When Cs2ZrSb2 [Ibam] is calculated with r²SCAN+rVV10 shifted to the HSE06 gap, the n (E ∥ a, λ = 589 nm) is 2.46, the index of refraction for b-polarized light (589 nm) is 2.48 and the refractive index n in the crystallographic c direction at λ = 589 nm is 2.73.